DFT results

According to HSE06, intermetallic PtNi₅ (P6̄m2) (+1.5% biaxial strain parallel to (0001)) (remark: doubtful; without LO-TO splitting) has a highest-frequency Γ mode without LO–TO splitting of 267 cm^-1. At the r2SCAN level, intermetallic BaEu₄Sc (P4/mmm) shows a single-crystal elastic constant C13 of 13.04 GPa, a single-crystal elastic constant C33 of 21.22 GPa, a single-crystal elastic constant C44 of 13.17 GPa, a maximum site-projected spin moment of 7.446 Bohr magnetons, a Poisson's ratio (Hill) of 0.263 and a polycrystalline longitudinal sound velocity of 2.252 km/s. According to WC, ScSbSe (P4/nmm) ([001] axis strained uniaxially by +3%) has an electronic density of states near the Fermi level (within about 0.2 eV) of 0.436 states/eV per atom. At the PBEsol level, intermetallic BaSr₂CaPd (P4/mmm) shows a polycrystalline longitudinal sound velocity of 3.167 km/s, a transverse wave speed cT in a polycrystalline solid of 1.753 km/s and a Debye characteristic temperature from elastic data of 167.8 K. According to PET-MAD-S 1.6 (machine-learned potential), hafnium zirconium niobium nitride (HfZr₃Nb₂N₆) (P6̄m2) (remark: without LO-TO splitting) has a highest-frequency Γ mode without LO–TO splitting of 668 cm^-1. According to OFR2, Sc5Ga3N8 (Pmmm) (on the lattice of Sc5In3N8) has a calculated band gap of 0.88 eV. According to r2SCAN, Au₂AsPO₈ (C2) has a static εr of 5.9. At the PBEsol level, Ga₂InAsSb₂ (Imm2) ([001] axis strained uniaxially by +1.5%) (remark: without LO-TO splitting) shows a highest-frequency Γ mode without LO–TO splitting of 225 cm^-1.